First-principles data

LAK with a full core hole on r²SCAN geometries gives an O atom (neighbours Zn at 2.01 Å (which has 4 O), Zn at 2.02 Å (4 O), In at 2.09 Å (6 O), In at 2.57 Å (6 O)) in amorphous InGaZnO4 of low density (4.75 g/cm³) (defect-free, quenched sample 7, 1 eV broadening, energy scale calibrated to ZnO's measured peak) (remark: such values missed their lab check; a learned potential made the glass) an onset of the O K-edge absorption (where the cross-section reaches 0.25 Mb) of 531.35 eV, a centroid of the O K-edge absorption (over 528 to 548 eV) of 538.02 eV, a peak energy of the O K-edge absorption (1st of 2 peaks) of 534.1 eV and a peak energy of the O K-edge absorption (2nd of 2 peaks) of 540.7 eV.